Crystal	Symmetry	Case	Functional	Remark	Result
Rh9TaPu2(0001) slab	P-3m1, no. 164	t_film = 20.4 Å	DFT (PBEsol)	-	density of states within about 0.2 eV of the Fermi level 2.959 states/eV per atom
Al6PtBa	P4/mmm, no. 123	Al_Pt^{0}, 32-atom supercell, elemental reference states	hybrid DFT (HSE06)	doubtful: it includes the strain energy of another functional's geometry	formation energy 3.2 eV
Al6PtNiCo4	C2/m, no. 12	-	r2SCAN+rVV10	-	density of states within about 0.4 eV of the Fermi level 0.319 states/eV per atom; spin polarisation near the Fermi level 35.69 %; largest spin moment on one atom 0.838 μB
Ga2In2N3As	Cm, no. 8	As_Ga^{0} (site 1 of 2), 32-atom supercell, elemental reference states	PET-MAD-S 1.6 (machine-learned potential)	-	formation energy 3.2 eV